With DFT (PBEsol), we obtain for a (001) slab of LaPd4Sn2 [P42/mnm] (10.6 Å thin film) a near-Fermi-level density of states (DOS, window half-width ≈ 0.2 eV) of 0.743 states/eV per atom.
Calculations on RbTlC2O6 [R-3] with HSE12 yield a theoretical largest energy gap near the Fermi level of 3.879 eV and a theoretical energy of the lowest unoccupied state relative to the highest occupied state of 3.879 eV.
With DFT-LDA, we obtain for a (10-10) slab of Nb2Ni3Si [P63/mmc] (4.2 Å thin film) a work function of 4.4 eV.
With rMS-RPBEl, we obtain for a (100) slab of Hg2ZnS3 [Cmc21] (18.1 Å thin film) (remark: doubtful: it includes the strain energy of another functional's geometry) a surface energy per unit area of 0.0 J/m2.